Within PBEsol, the band of the O-H stretch of hydrogen-bonded OH bonded to Si (one mode per cell) at the reacting site before the step O-Ru(C5H5)* + HCOOH → O-Ru(O2CH)* + CpH (earlier: RuCp2 binds at O-H and loses Cp as CpH) on α-cristobalite SiO2(101) with 4.9 single silanols per nm² (1.6 nm² cell) (remark: such values missed their lab check in r2SCAN+rVV10) is found to have a band position (harmonic approximation) of 3278 cm-1. Within PBEsol, the band of the C-H stretch of CH3 bonded to C (the higher in wavenumber of 2 such; 2 modes per cell) at the reacting site after the step SiH3(NiPr2) → SiH3* + NiPr2* on bare Ru(0001) surface (computational cell 1.0 nm² in area) (remark: such values missed their lab check in r2SCAN+rVV10; the product may have lower forms) is found to have an intensity-weighted mean harmonic frequency of 2975 cm-1. Within r2SCAN+rVV10, the band of the antisymmetric stretch of H bonded to B and Ge (one mode per cell) at the reacting site after the step B2H6(g) → BH3* + BH3(g) (at two bonded surface atoms (bare Ge and bare Ge)) on H/Si(110) (H-capped everywhere but the reacting site) (computational cell 1.3 nm² in area) (remark: the product may have lower forms) is found to have a band position (harmonic approximation) of 1389 cm-1 and a harmonic band position after H → D exchange of 986 cm-1. Within r2SCAN+rVV10, the band of the Al-Cl stretch of Cl bonded to Al and Mo (mixed with the motion of the slab's own bonds; the lower in wavenumber of 2 such; 2 modes per cell) at the reacting site after the step MoCl4* → MoCl3* + Cl* (earlier: MoCl5 dissociates at its bond to Cl) on bare Al(111) (1.1 nm² cell) (remark: such values missed their lab check in r2SCAN+rVV10; the product may have lower forms) is found to have an intensity-weighted mean harmonic frequency of 369 cm-1. Mo on the W site next to interstitial H in 2H-tungsten diselenide in P6₃/mmc (2H polytype, at the measured lattice, charge 0, C2v symmetry, local vibrational mode: the 2nd highest of 3) was studied in HSE06, where its harmonic vibrational frequency (72-site supercell, single k-point) equals 1192 cm-1. Within rev-vdW-DF2, the band of the bend of CH bonded to two C and Ru (mixed with the C-C stretch of CH bonded to two C and Ru; the 2nd highest in wavenumber of 5 such; 2 modes per cell) at the reacting site after the step O-H* + Ru(EtCp)2 → O-Ru(EtCp)* + EtCpH on hydroxylated α-Al2O3(0001), with 15.3 bridging OH per nm² (1.4 nm² cell) (remark: such values missed their lab check in r2SCAN+rVV10; the product may have lower forms) is found to have an intensity-weighted mean harmonic frequency of 1185 cm-1. Si on the Hf site next to the Hf vacancy in ferroelectric orthorhombic hafnia (charge -4, C1 symmetry, local vibrational mode: the 3rd highest of 3, mostly of atoms other than the defect's Si) was studied in PBEsol at r2SCAN's lattice (remark: its lab check passed, but had no case like this; may lie within the host's longitudinal optical band), where its harmonic wavenumber ν̃ equals 803 cm-1. Interstitial O next to interstitial O in hexagonal La2O3 in P-3m1 (charge -2, at a 6-fold site of O, C1 symmetry, local vibrational mode: the 6th highest of 6, mostly of atoms other than the defect's O and O) was studied in r2SCAN (remark: its lab check passed, but had no case like this; may lie within the host's longitudinal optical band), where its harmonic wavenumber ν̃ equals 564 cm-1 and its harmonic mode frequency ω (¹⁸O/¹⁸O defect instead of ¹⁶O/¹⁶O) equals 562 cm-1. The band of the C-H stretch of CH3 bonded to N (the higher in wavenumber of 2 such; one mode per cell) at the reacting site after the step SiMe3(NMe2) → SiMe3* + NMe2* on Mo(110), with half a layer of O in threefold hollows (2×1) (1.1 nm² cell) was studied in PBEsol (remark: such values missed their lab check in r2SCAN+rVV10; the product may have lower forms), where its band position (harmonic approximation) equals 2922 cm-1. The Ga vacancy next to interstitial H in zinc-blende gallium arsenide in F4̄3m (charge -2, C3v symmetry, local vibrational mode: the highest of 2, mainly a stretch of As-H) was studied in HSE06 at r2SCAN's lattice, where its harmonic vibrational frequency (64-site supercell, single k-point) equals 2171 cm-1. Within r2SCAN+rVV10, the band of the Ge-H stretch of GeH bonded to Ge and two Si (one mode per cell) at the reacting site after the step Si-H* + Hf(NEtMe)4 → Si-Hf(NEtMe)3* + HNEtMe on hydrogen-covered (100) face of Si₀.₅Ge₀.₅ (2×1 phase, one H bound to each dimer atom) (computational cell 1.2 nm² in area) (remark: one random arrangement of the alloy; the product may have lower forms) is found to have a band position (harmonic approximation) of 2052 cm-1, an anharmonic frequency (Morse estimate) of 1973 cm-1 and a harmonic band position after H → D exchange of 1461 cm-1. Si on the Ga site next to interstitial H in zinc-blende gallium phosphide (charge 0, C3v symmetry, local vibrational mode: the 4th highest of 4, mostly of atoms other than the defect's H and Si, in a phonon gap) was studied in r2SCAN (remark: its lab check passed, but had no case like this), where its harmonic wavenumber ν̃ equals 283 cm-1. Within rev-vdW-DF2, the band of the skeletal bend at N bonded to two C and Ge (mixed with the motion of the slab's own bonds; skeletal bend at Ge bonded to three Ge and N; the lower in wavenumber of 2 such; one mode per cell) at the reacting site after the step Ge-H* + Hf(NEtMe)4 → Ge-NEtMe* + HfH(NEtMe)3 on Ge(100)-(2×1) with the dangling bond of each dimer atom saturated by H (computational cell 1.3 nm² in area) (remark: the product may have lower forms) is found to have a band position (harmonic approximation) of 301 cm-1. Within PBEsol at r2SCAN's lattice, N on the P site next to O on the P site in ZB indium phosphide (charge +1, Cs symmetry, local vibrational mode: the 3rd highest of 6, shared by the defect's N and O) (remark: the structure may be metastable in r2SCAN) is found to have a harmonic vibrational frequency (64-site supercell, single k-point) of 388 cm-1. Within r2SCAN+rVV10, the band of the in-plane vibration of H bonded to three Rh (the higher in wavenumber of 2 such; one mode per cell) at the reacting site before the step Et* + H* → C2H6 (earlier: C2H6 dissociates at a bond to H) on bare Rh(111) surface (computational cell 1.0 nm² in area) (remark: such values missed their lab check in r2SCAN+rVV10) is found to have a band position (harmonic approximation) of 856 cm-1 and a harmonic band position after H → D exchange of 606 cm-1. C on the N site next to Sc on the Al site in wurtzite aluminum nitride (charge +3, C1 symmetry, local vibrational mode: the only one, mainly a stretch of N-C) was studied in r2SCAN, where its harmonic wavenumber ν̃ equals 1154 cm-1, its harmonic vibrational wavenumber after ¹²C → ¹³C isotopic substitution of the defect's C equals 1129 cm-1 and its harmonic wavenumber after ¹⁴N → ¹⁵N isotope substitution at an N site 1.38 Å from the defect C atom equals 1138 cm-1. Within HSE06 at r2SCAN's lattice, Cd on the Ga site next to interstitial F in wurtzite gallium nitride in P6₃mc (charge -1, C1 but nearly Cs symmetry, local vibrational mode: the highest of 8, mostly of atoms other than the defect's F) is found to have a harmonic wavenumber ν̃ of 845 cm-1.